FePtNi6 (P4/mmm, #123) by WC (remark: doubtful: it includes the strain energy of another functional's geometry) -> formation enthalpy -0.1 eV per atom
Ta2I (C2/m, #12) by DFT-PBEsol -> formation enthalpy 0.4 eV per atom
AuCrO2 (R-3m, #166) by DFT-PBE -> formation enthalpy -1.3 eV per atom
GeSi2C3 (P3m1, #156) by MACE-MPA-0+D3(BJ) (machine-learned potential) -> formation enthalpy -0.1 eV per atom
Ag5PS4I2 (Amm2, #38) by r2SCAN+D3(BJ) -> formation enthalpy -0.3 eV per atom
Sr2TiNbO6 (I4/m, #87) by SevenNet-l3i5 (machine-learned potential) -> formation enthalpy -3.0 eV per atom
HfZrNbN3 (P-3m1, #164), P-3m1 configuration, 33% heteroatomic pairs by DFT-PBE -> formation enthalpy -1.5 eV per atom
HZO (HfZrO4) (P-4m2, #115) by WC (remark: doubtful: it includes the strain energy of another functional's geometry) -> formation enthalpy -3.6 eV per atom
TaNb4N5 (Amm2, #38) by DFT-PBEsol -> formation enthalpy -1.4 eV per atom
WMo3Ru12 (Pmm2, #25) by DFT-PBEsol -> formation enthalpy -0.1 eV per atom
MgMoO3 (Cmcm) by DFT-PBEsol -> formation enthalpy -2.2 eV per atom
Pb2SrIrO6 (Fm-3m, #225) by DFT-r2SCAN (remark: doubtful: it includes the strain energy of another functional's geometry) -> formation enthalpy -1.3 eV per atom
TiPtSi (F-43m) by MACE-MPA-0 (machine-learned potential) -> formation enthalpy -0.9 eV per atom
TaNb2P3 (Imm2, #44) by PET-OMat-S (machine-learned potential) -> formation enthalpy -1.0 eV per atom
Au2ZnSnS4 (I-42m, #121) by DFT-r2SCAN -> formation enthalpy -0.3 eV per atom
InGa2P3 (P6_3mc, #186) by DFT-PBE -> formation enthalpy -0.3 eV per atom
NaInS2 (I-42d) by DFT-PBEsol -> formation enthalpy -0.9 eV per atom
K3BiNb2O9 (P4mm, #99) by DFT (LDA) (remark: doubtful: it includes the strain energy of another functional's geometry) -> formation enthalpy -2.4 eV per atom
B1 lithium bromide by vdW-DF2 -> formation enthalpy -1.9 eV per atom; vs lab value: formation enthalpy -83.9 kcal/mol, or -1.82 eV/atom (NaCl type, 298 K)
LaScO3 (P3m1) by DFT-PBE (remark: doubtful: it includes the strain energy of another functional's geometry) -> formation enthalpy -3.2 eV per atom
MnNiAl2 (P4/mmm, #123) by DFT-PBE -> formation enthalpy -0.5 eV per atom
Mg2AsH (P4/mmm) by DFT-PBE -> formation enthalpy -0.4 eV per atom
PtNiGe (Pm, #6) by DFT-PBEsol (remark: doubtful: it includes the strain energy of another functional's geometry) -> formation enthalpy -0.3 eV per atom
In3Te2S (P-3m1) by DFT-PBEsol -> formation enthalpy -0.3 eV per atom